First-principles data

crystal, symmetry, system, method, remark, result
Sn8PtNi7, P-3m1, -1.5% uniaxial strain along [1-100], HISS, -, volume 17.0 Å^3/atom
HgIrBa2N, P4/mmm, -, HSE06 hybrid DFT, -, ΔEf -0.55 eV/atom
ZnAs2Te, R3m, -0.5% biaxial strain in the (0001) plane, v2-sregTM, doubtful, electron effective mass 0.34 m0
SnGe3O6, R3, -, rev-vdW-DF2, -, bulk modulus B0 42 GPa
SnFe2, P-3m1, -, HSE06 hybrid DFT, -, magnetization M 1.93 Bohr magnetons per atom
Sc2In3AlN6, P3m1, -, r2SCAN meta-GGA, -, volume 11.5 Å^3/atom
Co2Sc, Fd-3m, -, PBEsol+SOC, -, magnetization M 0.39 Bohr magnetons per atom
Hg5SSeTe3, R3m, -0.8% biaxial strain in the (0001) plane, SOGGA, -, calculated band gap 0.00 eV
Ga2ZnCo9, P4/mmm, at 12 GPa, DFT (PBEsol), -, a 3.476 angstrom; c-axis lattice parameter 10.41 angstrom; ρ 9.710 g/cm³; average nearest-neighbor distance ⟨dNN⟩ 2.451 angstrom; minimum first-shell coordination distance d_min of Zn 2.448 angstrom; longest center-to-vertex distance in the Zn coordination polyhedron 2.458 angstrom
ZrFeF6, P4/mmm, P4/mmm order with 67% unlike pairs, DFT (PBEsol), -, volume 16.7 Å^3/atom
Cd2MnPN4, Fmm2, -, DFT (PBEsol), -, GH 62.50 GPa; VRH Young's modulus 166.5 GPa; highest Γ-point phonon frequency of the simulation cell 843.3 cm^-1; highest spin moment of any atom 3.184 μB; Poisson's ratio νH in the Hill approximation 0.332; vL (polycrystal) 6.316 km s⁻¹
AgCu3Al6, P3m1, -, AM05, -, ΔEf -0.09 eV/atom
AlMn3Ta2, Cmmm, -1.2% biaxial strain in the (001) plane, PBEsol+DMFT, -, largest local d moment surviving at long times in the paramagnet 0.605 μB; instantaneous d-shell moment (maximum over sites) 1.917 μB; quasiparticle mass enhancement 1.597
MoCrSi3C5, R3m, -, DFT (PBEsol), -, volume 11.0 Å^3/atom
Ni8Co2MnFe, P-31m, -, HISS, -, electronic density of states near the Fermi level (within about 0.4 eV) 0.300 states/eV per atom; DOS spin polarization near EF -35.35 %; highest spin moment of any atom 3.954 μB
LiGe6, Cmcm, -, DFT (PBEsol), -, electronic density of states near the Fermi level (within about 0.4 eV) 0.299 states/eV per atom